r2SCAN run on amorphous Cr₅₀Al₂₅C₂₅ (at.%) (remark: a learned potential made the glass; this method failed its lab check) finished: total thermal conductivity (T = 100 K) = 1.64 W/m-K, total thermal conductivity (T = 150 K) = 2.39 W/m-K, total thermal conductivity (T = 200 K) = 3.06 W/m-K, total thermal conductivity (T = 250 K) = 3.69 W/m-K, total thermal conductivity (T = 400 K) = 5.52 W/m-K, total thermal conductivity (T = 500 K) = 6.73 W/m-K
r2SCAN run on amorphous Mo₄₆Al₂₀B₃₄ (remark: a learned potential made the glass; this method failed its lab check) finished: total thermal conductivity (T = 100 K) = 1.60 W/m-K, total thermal conductivity (T = 150 K) = 2.28 W/m-K, total thermal conductivity (T = 200 K) = 2.91 W/m-K, total thermal conductivity (T = 250 K) = 3.53 W/m-K, total thermal conductivity (T = 400 K) = 5.39 W/m-K, total thermal conductivity (T = 500 K) = 6.67 W/m-K
r2SCAN run on amorphous W64Nb36 (remark: a learned potential made the glass; some cells are partly ordered; this method failed its lab check) finished: total thermal conductivity (T = 600 K) = 12.7 W/m-K
r2SCAN run on amorphous Ni₅₆Ta₂₈P₁₆ (remark: a learned potential made the glass; this method failed its lab check) finished: total thermal conductivity (T = 600 K) = 8.25 W/m-K
r2SCAN run on amorphous Pd40Cu30P20Ni10 (remark: a learned potential made the glass; this method failed its lab check) finished: total thermal conductivity (T = 600 K) = 10.0 W/m-K
r2SCAN run on amorphous Zr50N40Ir10 (remark: a learned potential made the glass; this method failed its lab check) finished: total thermal conductivity (T = 100 K) = 1.01 W/m-K, total thermal conductivity (T = 150 K) = 1.42 W/m-K, total thermal conductivity (T = 200 K) = 1.79 W/m-K, total thermal conductivity (T = 250 K) = 2.13 W/m-K, total thermal conductivity (T = 400 K) = 3.15 W/m-K, total thermal conductivity (T = 500 K) = 3.83 W/m-K
r2SCAN run on amorphous Zr₇₅Ti₁₈Si₇ (remark: a learned potential made the glass; some cells are partly ordered; this method failed its lab check) finished: total thermal conductivity (T = 600 K) = 9.95 W/m-K
r2SCAN run on amorphous Ta₆₂Si₃₈ (remark: a learned potential made the glass; this method failed its lab check) finished: total thermal conductivity (T = 600 K) = 7.97 W/m-K
r2SCAN run on amorphous W₈₀La₂₀ (at.%) (remark: a learned potential made the glass; the alloy has partly unmixed; this method failed its lab check) finished: total thermal conductivity (T = 100 K) = 1.95 W/m-K, total thermal conductivity (T = 150 K) = 2.80 W/m-K, total thermal conductivity (T = 200 K) = 3.65 W/m-K, total thermal conductivity (T = 250 K) = 4.48 W/m-K, total thermal conductivity (T = 400 K) = 6.97 W/m-K, total thermal conductivity (T = 500 K) = 8.64 W/m-K
r2SCAN run on amorphous Al₇₅Y₁₃.₃Ni₁₁.₇ (remark: a learned potential made the glass; this method failed its lab check) finished: total thermal conductivity (T = 100 K) = 2.57 W/m-K, total thermal conductivity (T = 150 K) = 3.72 W/m-K, total thermal conductivity (T = 200 K) = 4.80 W/m-K, total thermal conductivity (T = 250 K) = 5.84 W/m-K, total thermal conductivity (T = 400 K) = 8.91 W/m-K, total thermal conductivity (T = 500 K) = 11.0 W/m-K
r2SCAN run on amorphous Ni₅₀W₁₇B₃₃ (remark: a learned potential made the glass; this method failed its lab check) finished: total thermal conductivity (T = 600 K) = 9.38 W/m-K
r2SCAN run on amorphous Ti₆₉Al₂₅B₆ (remark: a learned potential made the glass; some cells are partly ordered; this method failed its lab check) finished: total thermal conductivity (T = 600 K) = 7.99 W/m-K